{"formula": "orthorhombic Co4HfTaSi4", "sg": "Cmmm, no. 65", "xc": "mBEEF", "average volume per atom [Å³ per atom]": 12.5}
{"formula": "Ir2Rh2Cu", "sg": "Cm", "xc": "r2SCAN+SOC", "D(E) averaged from about 0.2 eV below to about 0.2 eV above E_F [states/eV per atom]": 0.967}
{"formula": "orthorhombic RuSi", "sg": "Pnma, no. 62", "xc": "r²SCAN", "softest optical mode frequency at q = 0 (negative if unstable) [cm^-1]": 131.8}
{"formula": "orthorhombic CsLiCu2Br4", "sg": "I222, no. 23", "case": "uniaxially strained by -0.5% along [100]", "xc": "GGA-PBEsol", "average volume per atom [Å³ per atom]": 30.9}
{"formula": "rhombohedral KAsO3", "sg": "R-3, no. 148", "xc": "GGA-PBEsol", "long-wavelength refractive index n_∞ averaged over polarisation directions": 1.833, "double refraction (n_e − n_o)": -0.195}
{"formula": "Ti5NbC3", "sg": "P31m", "xc": "r²SCAN", "remark": "without LO-TO splitting", "highest Γ-point phonon frequency [cm^-1]": 652}
{"formula": "tetragonal MgCdZn2Se4", "sg": "I-42m, no. 121", "xc": "PET-OMAD-S (machine-learned potential)", "average volume per atom [Å³ per atom]": 24.7}
{"formula": "YScV2O8", "sg": "I-4", "case": "+1.5% biaxial strain in the (001) plane, other dimensions held", "xc": "DD-r2SCANH", "calculated minimum direct band gap [eV]": 4.682}